formula; system; functional; remark; result
SiCl4 adsorbed on bare zinc-blende ZnS(110); molecular adsorption, coverage 0.82 nm⁻²; r2SCAN+rVV10; at best metastable, as a reacted form is lower in r2SCAN+rVV10; "shortest bond from adsorbate Cl to surface Zn 2.87 Å; largest change in Si-Cl bond length on adsorption 0.017 Å"
AlCl₃/wz-ZnO(101̄0), hydroxylated (terminal OH: 3.0 nm⁻², bridging OH: 3.0 nm⁻², H₂O: 3.0 nm⁻²); molecular adsorption, coverage 0.75 nm⁻²; r2SCAN+rVV10; a bond of the surface opens; "shortest bond from adsorbate Cl to surface Zn 2.58 Å; shortest bond from adsorbate Al to surface O 1.84 Å; shortest hydrogen bond (O-H···Cl, from the surface's H to the acceptor) 2.22 Å; largest change in Al-Cl bond length on adsorption 0.250 Å"